Compound  Method  Remark  Activation barrier from the separately adsorbed reactants [eV]
cyclo[C(CC)CHCHCHCHCH]* + O* → cyclo[C(CC)CCHCHCHCH]* + OH* on Ru(10-15)  optB88-vdW//rev-vdW-DF2  the same calculation in rev-vdW-DF2 missed its lab check  1.55